formula, case, theory, remark, Zn 2p XPS binding energy shift vs. the mean over Zn atoms in the defect-free film [eV]
"InGaZnO4 (amorphous, low density, 5.53 g/cm³)", "Zn atom (neighbours O at 1.84, 1.95, 2.06 and 2.15 Å; nearest metal Zn at 2.70 Å), quenched, defect-free, sample ID 3", r2SCAN ΔSCF, not checked against measurements; a learned potential made the glass, 0.17